Compound, Space group, Theory, Result
L12 Rh₃V, -, r2SCAN meta-GGA, incompressibility 280 GPa
LiSr2InB4O10, P21/c, r2SCANh, calculated Eg 5.7 eV
tetragonal Lu₂O₇V₂, I4̄m2, DFT (PBEsol), formation energy -3.0 eV per atom
Rb2TiO3, Cmce, r2SCAN meta-GGA, formation energy -2.6 eV per atom
orthorhombic CaLaSn₂, Amm2, r2SCAN meta-GGA, shear modulus of elasticity 29 GPa; elastic modulus 74 GPa
cubic GeNi₄O₈Ti, F4̄3m, Boltzmann equation in r2SCAN+U, κC/(κP + κC) at T = 300 K (r2SCAN+U phonon BTE) 1.70 %; average phonon linewidth-to-frequency ratio at 300 K from the Boltzmann transport equation with r2SCAN+U 1.13 %
Sc4Se3S2, C2/m, DFT (PBEsol), density 4.30 g/cc; energy above the convex hull of competing phases 41 meV per atom; Fermi-level density of states 0.41 per eV per atom
KInO2, R-3m, r2SCAN meta-GGA, calculated EP at the smallest direct gap 0.00 eV
LTT CoLa₂O₄, -, HSE06 hybrid DFT, calculated lowest direct bandgap 2.93 eV; calculated band gap with SOC 2.89 eV
(110) antiperovskite BPbSc₃ surface, -, r2SCAN meta-GGA, work function Φ 2.5 eV
tetragonal KNa₈Tl₄, I4/mmm, r2SCAN meta-GGA, density 4.12 g/cc; energy above the convex hull of competing phases 21 meV per atom; cohesive energy of the solid 1.48 eV per atom; Fermi-level density of states 0.37 per eV per atom
monoclinic Li₁₁Sb₅Ti, Cm, r2SCAN meta-GGA, high-frequency dielectric constant ε∞ 10.42; frequency of the lowest-lying optic mode at the zone centre 62 cm^-1; top of the phonon spectrum at Γ with the LO–TO correction applied 418 cm^-1; mean polar phonon frequency 146 cm^-1